compound	space group	system	theory	result
Na2YBiSe4	P2/m	-	HSE06 hybrid DFT	E_f -1.36 eV per atom
GeSi2	Imma	at p = 4 GPa	r2SCAN meta-GGA	minimum optical phonon frequency ω_min at the Γ point (imaginary modes negative) 102.3 cm^-1; directionally averaged lattice thermal conductivity κ_L at 300 K 57.56 W/(m K); average lattice thermal conductivity of the isotopically pure crystal at 300 K 64.90 W/(m K)